DFT results

Q: What does HSE06 give for hexagonal Gd₂O₃ in P3̄m1?
A: The largest spin moment on one atom is 6.916 μB.

Task: estimate the GGA-PBEsol result for Sc substituting for Hf (Sc_Hf) in Ba₃Hf₂O₇ in I4/mmm (1 of 4 replaced).
Answer: largest spin moment on one atom 0.139 μB

Q: What does HSE03 give for the (110) surface of ScCo in Pm-3m (6.5 Å film)?
A: The largest spin moment on one atom is 1.658 μB.

Task: estimate the HISS result for a slab cut parallel to the (100) plane of ordered Hf₀.₅Ti₀.₅VO₄ (~10 Å thick, indexed on the ordered crystal's axes).
Answer: largest spin moment on one atom 0.861 μB

Q: What does r²SCAN give for a neutral Sr-on-Si antisite (Sr_Si) in cubic perovskite SrSiO₃ (40 atoms/cell)?
A: The largest spin moment on one atom is 0.110 μB.

Task: estimate the LDA result for VBr₂ in P3̄m1 (remark: not the ground state).
Answer: largest spin moment on one atom 2.617 μB

Q: What does r2SCAN+rVV10 give for the (010) surface of Pb2FeBiO6 in C2/m (11.3 Å film) (remark: not the ground state)?
A: The largest spin moment on one atom is 2.330 μB.

Q: What does HISS give for Fe₂PtPdNi₂ in P4/mmm (remark: doubtful: the cells may be in different spin or electronic states, so their differences needn't come from the stated change)?
A: The largest spin moment on one atom is 3.381 μB.

Q: What does HSE06 give for Zn₂Cr₃O₈(100) in C2/m (thickness t = 4.7 Å)?
A: The largest spin moment on one atom is 1.833 μB.

Task: estimate the AK13 result for NaSrVF₆ in P312.
Answer: largest spin moment on one atom 1.935 μB

Q: What does PBEsol+U give for CaPuO4 in R-3m?
A: The largest spin moment on one atom is 2.473 μB.

Q: What does MN15-L give for Sn substituting for Mg (Sn_Mg) in antifluorite Mg₂C (1 of 32 replaced)?
A: The largest spin moment on one atom is 0.082 μB.

Task: estimate the r²SCAN result for Bi substituting for Rh in MgRhF6 in R-3 (1 in 4).
Answer: largest spin moment on one atom 0.630 μB

Task: estimate the r²SCAN result for CoAs₂O₆(101̄1) in P3̄1m (thickness t = 6.1 Å) (remark: not the ground state).
Answer: largest spin moment on one atom 2.623 μB

Q: What does r²SCAN give for Ca₂CrTaO₆ in C2/m (remark: not the ground state)?
A: The largest spin moment on one atom is 2.511 μB.

Task: estimate the HSE06 result for MgSnFeF₆(100) in C2 (thickness t = 5.3 Å).
Answer: largest spin moment on one atom 3.498 μB

Task: estimate the GGA-PBEsol result for Y₂CrMnO₆(010) in P2₁/c (thickness t = 11.3 Å) (remark: not the ground state).
Answer: largest spin moment on one atom 3.219 μB

Q: What does r2SCAN+D3(BJ) give for a neutral H interstitial in Fr2PdH6 in Fm-3m (36-atom cell) (remark: doubtful: differences from other cells or methods may come from unequal k-meshes, smearings or other settings)?
A: The largest spin moment on one atom is 0.841 μB.

Q: What does HSE06 give for Se substituting for Br (Se_Br) in K₂PtBr₄ in P4/mmm (1 of 16 replaced) (remark: doubtful: the result may have an error that comes from the set-up or the analysis)?
A: The largest spin moment on one atom is 0.404 μB.

Q: What does HSE06 give for a neutral missing Br atom (v_Br) (site 1 of 2) in FrNbOBr₄ in C2 (35 atoms/cell) (remark: doubtful: the result may have an error that comes from the set-up or the analysis)?
A: The largest spin moment on one atom is 0.429 μB.

Task: estimate the GGA-PBEsol result for the (11-20) surface of TlCdCrCl6 in P312 (9.7 Å film).
Answer: largest spin moment on one atom 2.719 μB

Task: estimate the PBEsol+SOC result for Cs₂UBr₆ in Fm3̄m.
Answer: largest spin moment on one atom 1.655 μB and largest orbital moment on one atom, in size 3.262 μB

Task: estimate the r2SCAN+D3(BJ)-ATM result for Zr₁₂Si₄O₃₁F in Cm.
Answer: largest spin moment on one atom 0.371 μB

Q: What does HSE06 give for a slab cut parallel to the (010) plane of Fe₂P₂O₇ (roughly 12 Å in thickness, outermost Fe sites occupied by Co)?
A: The largest spin moment on one atom is 3.554 μB.